Formula & Case & Method & Result \\
\hline
product-complex minimum on the gas-phase potential energy surface for the protolysis NbH₃Cl₂ + H₂ → NbH₄Cl + HCl & spin multiplicity 1 & ωB97X-D3(BJ) & entropy minus the summed entropies of the isolated reactants, all at 1 bar and 298 K -101.0 J/(mol K); net charge of the first reactant fragment from Hirshfeld population analysis 0.00 e \\
reactant complex (RC) of the protolysis MoF₅(g) + N₂H₄(g) → Mo(NH₂NH)F₄(g) + HF(g) & spin-1/2 state & ωB97X-D3(BJ) & entropy minus the summed entropies of the isolated reactants, all at 1 bar and 298 K -162.1 J/(mol K); net charge of the first reactant fragment from Hirshfeld population analysis -0.28 e; fragment spin population of reactant 1 0.99 \\
reactant complex of the gas-phase abstraction Cu(P(CH3)3)(acac) + H → Cu(P(CH2)(CH3)2)(acac) + H2 & doublet; acac: acetylacetonate & ωB97X-D3(BJ) & entropy minus the summed entropies of the isolated reactants, all at 1 bar and 298 K -101.8 J/(mol K); internuclear distance R(Cu–H) of the additional bond between the two reactant fragments 1.56 Å; Mayer bond order of the extra copper–hydrogen bond connecting the two reactant fragments 0.82; net charge of the first reactant fragment from Hirshfeld population analysis 0.21 e; fragment spin population of reactant 1 0.79 \\
reactant complex (RC) of the protolysis SnCl₂(g) + CH₃CH₂OH(g) → Sn(CH₃CH₂O)Cl(g) + HCl(g) & spin multiplicity 1 & ωB97X-D3(BJ) & entropy minus the summed entropies of the isolated reactants, all at 1 bar and 298 K -156.5 J/(mol K); net charge of the first reactant fragment from Hirshfeld population analysis -0.20 e \\
the reactant complex of the gas-phase protolysis Al(CH3CH(CH3)O)(CH3)(OH) + H2O → Al(CH3CH(CH3)O)(OH)2 + CH4 & singlet & ωB97X-D3(BJ) & entropy minus the summed entropies of the isolated reactants, all at 1 bar and 298 K -144.7 J/(mol K); net charge of the first reactant fragment from Hirshfeld population analysis -0.24 e \\
reactant complex of the gas-phase abstraction Pt(MeCp)(CH3)3 + CF3 → Pt(MeCp)(CH2)(CH3)2 + CHF3 & spin-1/2 state & ωB97X-D3(BJ) & entropy minus the summed entropies of the isolated reactants, all at 1 bar and 298 K -157.5 J/(mol K); net charge of the first reactant fragment from Hirshfeld population analysis -0.03 e; fragment spin population of reactant 1 0.06 \\
product complex of the gas-phase protolysis TaH3Cp2 + N2H4 → TaH3(NH2NH)Cp + CpH & spin multiplicity 1 & ωB97X-D3(BJ) & entropy minus the summed entropies of the isolated reactants, all at 1 bar and 298 K -119.9 J/(mol K); net charge of the first reactant fragment from Hirshfeld population analysis -0.09 e \\
encounter complex of InF₃ and HN(CH₃)₂ in the gas-phase protolysis yielding In(N(CH₃)₂)F₂ and HF & spin multiplicity 1 & ωB97X-D3(BJ) & entropy minus the summed entropies of the isolated reactants, all at 1 bar and 298 K -153.6 J/(mol K); net charge of the first reactant fragment from Hirshfeld population analysis -0.36 e \\